1. ruthenium monosilicide [Pm-3m, cubic], (123)[-1-11] shear loading, all other σij = 0: r2SCAN (remark: past the first instability in r2SCAN) length of the most stretched Ru–Ru bond at 17.5% shear strain 3.160 Å, length of the most stretched Ru–Ru bond at 21% shear strain 3.223 Å, length of the most stretched Ru–Ru bond at 24.5% shear strain 3.288 Å
2. ruthenium metal [P6₃/mmc, hexagonal], ordered alloy with Mg on 1 of 16 Ru sites, P-6m2 Ru₁₅Mg cell, zero net charge, [0001] tensile loading, transverse and shear stresses relaxed: r2SCAN (remark: run without spin, though a magnetic state lies lower at the highest stress) length of the most stretched Ru–Ru bond at 0% tensile strain 2.654 Å, length of the most stretched Ru–Ru bond at 1% tensile strain 2.673 Å, length of the most stretched Ru–Ru bond at 2.5% tensile strain 2.703 Å, length of the most stretched Ru–Ru bond at 5% tensile strain 2.762 Å, length of the most stretched Ru–Ru bond at 7.5% tensile strain 2.852 Å, length of the most stretched Ru–Ru bond at 10% tensile strain 2.951 Å